{"formula": "Pt(MeCp)Me3 adsorbed on chlorinated rutile TiO2(110), with 2.6 terminal Cl and 2.6 bridging Cl per nm²", "case": "molecular adsorbate, areal density 0.87 nm⁻²", "xc": "HSE06-D3//r²SCAN+rVV10", "remark": "not checked against measurements; depends on the slab's thickness", "binding energy to the surface (negative if bound) [eV]": -1.20}
{"formula": "Ni3Si (trinickel silicide)", "sg": "Pm-3m", "case": "Br interstitial, Br on the Si site with the host atom pushed off it, p(Br2) = 1 bar, assuming no compound formation", "xc": "r²SCAN", "remark": "not checked against measurements; the small cell strains the interstitial, raising its energy", "common logarithm of the equilibrium Br-to-host atom ratio in solid solution at 100 °C": -108.9, "common logarithm of the equilibrium Br-to-host atom ratio in solid solution at 400 °C": -62.0, "common logarithm of the equilibrium Br-to-host atom ratio in solid solution at 800 °C": -40.2}
{"formula": "cluster of 2 niobium atoms on a silanized, (101)-oriented α-cristobalite SiO2 substrate with 2.4 trimethylsilyloxy and 2.4 OH groups per square nanometre", "case": "lowest-energy structure found, unreacted with the surface", "xc": "rev-vdW-DF2", "remark": "the same calculation in r2SCAN+rVV10 missed its lab check; may include a change of the surface itself; an atom lies within the surface; rests on an intact structure that is metastable against reacting with the surface; the flat form isn't level", "E/atom above the bulk metal [eV]": 4.17}
{"formula": "reaction MoH2(EtCp)2* → MoH2(EtCp)* + (EtCp)* on Mo(110) precovered with 9.1 CO per nm²", "case": "in-plane cell area 1.75 nm²", "xc": "rev-vdW-DF2", "remark": "this method missed its lab check on clean surfaces' barriers; the barrier may be far too high, as the path may not begin at the reactant's lowest pose; the barrier may be far too high, as the top wasn't joined to the reactant; no saddle, as the path falls straight to the products", "maximum energy along the proposed reaction path, relative to the gas-phase reactant [eV]": -2.20}